First-principles data

Task: estimate the DD-PBE0 on HSE06 geometries result for the complex formed by Ta substituting for Zr and Cl substituting for O in monoclinic zirconia (charge +1, spin 1/2, on the O site with 3 Zr at a mean 2.09 Å, about C1 symmetry).
Answer: combined contribution of all chlorine atoms to the net spin magnetisation 0.03 electrons, combined contribution of all oxygen atoms to the net spin magnetisation 0.25 electrons, combined contribution of all tantalum atoms to the net spin magnetisation 0.62 electrons and combined contribution of all zirconium atoms to the net spin magnetisation 0.10 electrons